{"compound": "BH₂Cl(ads) on Ru(0001)", "method": "rev-vdW-DF2", "shortest interfacial B–Ru bond, adsorbate B to surface Ru [Å]": 2.16, "shortest interfacial H–Ru bond, adsorbate H to surface Ru [Å]": 1.79, "shortest interfacial Cl–Ru bond, adsorbate Cl to surface Ru [Å]": 2.50, "B–H bond distance in the adsorbate [Å]": 1.34, "B–Cl bond distance in the adsorbate [Å]": 1.87}